First-principles data

crystal & symmetry & system & theory & remark & result \\
\hline
TiHf₃N₄ & Pm3̄m & - & DFT-PBE & - & ν (Hill average) 0.245; longitudinal acoustic velocity (polycrystalline average) 6.442 km/s; polycrystalline shear wave velocity 3.743 km/s; elastic Debye temperature θD 551.2 K \\
Bi₂Sn₂Ni₃ & Cm & -2% (010) biaxial strain & DFT-PBEsol & - & E_strained − E_unstrained 7.502 meV atom⁻¹; average of the two in-plane principal stresses (tension taken as positive) -3.282 GPa \\
Al₃P₂As & P3̄m1 & - & PET-OMAD-S (machine-learned potential) & without LO-TO splitting & ω_max(Γ) 330 cm⁻¹ \\
rock-salt barium telluride & - & - & DFT-r2SCAN & - & calculated bandgap energy 2.0 eV \\
PtCoGeSi & P2₁ & - & PET-OMat-S (machine-learned potential) & - & modulus of rigidity (Hill average) 48.97 GPa; Hill-averaged Young's modulus 133.5 GPa; ν (Hill average) 0.363; longitudinal acoustic velocity (polycrystalline average) 4.650 km/s; polycrystalline shear wave velocity 2.158 km/s; elastic Debye temperature θD 300.2 K \\
Sb₄S₄BrI₃ & Pm & uniaxial [001] strain of -0.5% & PBE+D3 & - & electron band mass 0.34 mₑ \\
VMoS₃Se & P3m1 & - & PBE+D3(BJ) & - & density of states N(E) averaged over approximately EF ± 0.2 eV 0.338 states/eV per atom; degree of spin polarisation around EF -45.85 %; largest single-site spin moment (m_max) 0.681 μ_B \\
SnCdCu₂O₄ & P312 & +2% (101̄0) biaxial strain & MACE-MPA-0 (machine-learned potential) & - & V/N 15 A^3/atom \\
NbTi₃HfN₅ & R3m & +0.5% (0001) biaxial strain & SevenNet-0 (machine-learned potential) & - & E_strained − E_unstrained 0.423 meV atom⁻¹; average of the two in-plane principal stresses (tension taken as positive) 1.325 GPa \\
ScB₃N₄ & Pmm2 & - & rev-vdW-DF2 & - & density of states N(E) averaged over approximately EF ± 0.2 eV 0.176 states/eV per atom \\
ZnCdO₂ & R3m & uniaxial [0001] strain of +2% & B3LYP & - & calculated bandgap energy 1.7 eV \\
AlGaTa₂ & Cmmm & - & DFT-PBE & - & theoretical density 11.39 g/cc; mean nearest-neighbor separation 2.832 Å; unit-cell edge length a 5.665 Å; unit cell dimension b 8.332 Å; c lattice constant 2.833 Å; mean distance between the tantalum site and the 12 closest atoms 2.871 Å \\